rSCAN predicts that Fe₂SeTe (P-6m2, #187) has a magnetic moment of 1.17 μB/atom.